Calculated properties

Calculations on ordered Sr₂Zn₀.₅Cd₀.₅O₃ in C2/m, monoclinic (at 6 GPa) with HSE yield a calculated bandgap energy of 2.24 eV.

Calculations on Pb₅Si₄C in Imm2, orthorhombic (on the lattice of Sn5Si4C) with GGA-PBEsol yield a calculated bandgap energy of 0.00 eV.

Calculations on the lithium germanide Li₅Ge in R32, rhombohedral with HSE yield a calculated bandgap energy of 0.00 eV.

With r2SCAN+D3(BJ)-ATM, we obtain for V₂CSb in P6₃/mmc, hexagonal (+1.5% biaxial strain in the (0001) plane) a calculated bandgap energy of 0.00 eV.

With LDA, we obtain for the Y-Ir-Au compound Y₄Ir₃Au in P4/mmm, tetragonal a calculated bandgap energy of 0.00 eV.

Calculations on ordered CsTa₀.₇₅Nb₀.₂₅O₃ in Im-3m, cubic with r2SCANh yield a calculated bandgap energy of 2.77 eV.

With mTASK, we obtain for ordered PbSnSe₀.₂₅Te₁.₇₅ in R3m, rhombohedral (at 6 GPa) a calculated bandgap energy of 0.55 eV.

Calculations on SrYMg4Pd2 in Amm2 with HSE yield a calculated bandgap energy of 0.00 eV.

Calculations on the Co-Ir-Ni-Ga compound Co₂IrNi₃Ga₂ in P-4m2, tetragonal (+1.5% biaxial strain in the (001) plane) with AM05 yield a calculated bandgap energy of 0.00 eV.

Calculations on the vanadium nickel silicide VNi₂Si₃ in P-4m2, tetragonal with v2-sregTM yield a calculated bandgap energy of 0.00 eV.

Calculations on the silver tin selenide Ag₂SnSe₃ in Cmc2₁, orthorhombic (-3% biaxial strain in the (001) plane) with HSE yield a calculated bandgap energy of 0.61 eV. Experiment gives unstrained Ag2SnSe3 (phase not stated) a band gap of 0.81 eV (293 K, photoelectric gap, photoconductivity).

With HSE, we obtain for CsNa₂PO₄ in I-42m, tetragonal (on the lattice of CsNa2VO4) a calculated bandgap energy of 5.35 eV.

Calculations on Pb₂ZnO₂Cl₂ in C2/m, monoclinic (-1.5% biaxial strain in the (001) plane) with HSE yield a calculated bandgap energy of 3.60 eV.

With HSE06+D3(BJ), we obtain for C₆Cl₄S₄ in P2₁/c, monoclinic a calculated bandgap energy of 2.04 eV.

With PBEsol0, we obtain for ordered Sr₂Cu₂Te₀.₅S₀.₅Se₂ in P-1, triclinic a calculated bandgap energy of 2.58 eV.

With Hartree-Fock, we obtain for ordered Ga₀.₈₇₅Al₀.₁₂₅Se₀.₆₂₅S₀.₃₇₅ in P3m1, trigonal (+6.75% shear strain between [1-100] and [11-20]) a calculated bandgap energy of 7.27 eV.